formula & symmetry & method & result \\
\hline
Pt5IrSc4 & No. 12 & r2SCAN & Sc-3d N(E_F) per eV per Sc atom 0.36; Ir-5d N(E_F) per eV per Ir atom 0.23; Pt-5d N(E_F) per eV per Pt atom 0.15 \\
InSc2C MAX phase & - & r2SCAN & Sc-3d N(E_F) per eV per Sc atom 0.24; In-5s N(E_F) per eV per In atom 0.065; In-5p N(E_F) per eV per In atom 0.43; C-2p N(E_F) per eV per C atom 0.016 \\
ZrHf2YN4 & No. 74 & r2SCAN & Y-4d N(E_F) per eV per Y atom 0.30; Hf-5d N(E_F) per eV per Hf atom 0.33; Zr-4d N(E_F) per eV per Zr atom 0.62; N-2p N(E_F) per eV per N atom 0.084 \\
ZnBa8Ge2 & No. 12 & r2SCAN & Ba-5d N(E_F) per eV per Ba atom 0.37; Zn-3d N(E_F) per eV per Zn atom 0.003; Ge-4s N(E_F) per eV per Ge atom 0.012; Ge-4p N(E_F) per eV per Ge atom 0.10 \\
Au5Cu6Si & No. 71 & r2SCAN & Cu-3d N(E_F) per eV per Cu atom 0.099; Au-5d N(E_F) per eV per Au atom 0.075; Si-3p N(E_F) per eV per Si atom 0.46 \\
BiNiLa3 & No. 62 & r²SCAN+rVV10 & La-5d N(E_F) per eV per La atom 0.32; La-4f N(E_F) per eV per La atom 0.034; Ni-3d N(E_F) per eV per Ni atom 0.090; Bi-6s N(E_F) per eV per Bi atom 0.007; Bi-6p N(E_F) per eV per Bi atom 0.087 \\
Y3SbAs2 & Immm & r²SCAN+rVV10 & Y-4d N(E_F) per eV per Y atom 0.11; Sb-5s N(E_F) per eV per Sb atom 0.00; Sb-5p N(E_F) per eV per Sb atom 0.11; As-4s N(E_F) per eV per As atom 0.00; As-4p N(E_F) per eV per As atom 0.068 \\
SnWTi2 & No. 123 & r2SCAN & Ti-3d N(E_F) per eV per Ti atom 0.49; W-5d N(E_F) per eV per W atom 0.28; Sn-5s N(E_F) per eV per Sn atom 0.003; Sn-5p N(E_F) per eV per Sn atom 0.025 \\
RuTiC & No. 189 & r2SCAN & Ti-3d N(E_F) per eV per Ti atom 0.84; Ru-4d N(E_F) per eV per Ru atom 0.69; C-2p N(E_F) per eV per C atom 0.16 \\
Ga4Ni2HfSc & No. 38 & r2SCAN & Sc-3d N(E_F) per eV per Sc atom 0.35; Hf-5d N(E_F) per eV per Hf atom 0.49; Ni-3d N(E_F) per eV per Ni atom 0.22; Ga-4s N(E_F) per eV per Ga atom 0.010; Ga-4p N(E_F) per eV per Ga atom 0.11 \\
Al5NiSc & No. 123 & r2SCAN & Sc-3d N(E_F) per eV per Sc atom 0.50; Ni-3d N(E_F) per eV per Ni atom 0.27; Al-3p N(E_F) per eV per Al atom 0.19 \\
SrYIn & I4/mmm & r2SCAN & Sr-4d N(E_F) per eV per Sr atom 0.097; Y-4d N(E_F) per eV per Y atom 0.31; In-5s N(E_F) per eV per In atom 0.006; In-5p N(E_F) per eV per In atom 0.20 \\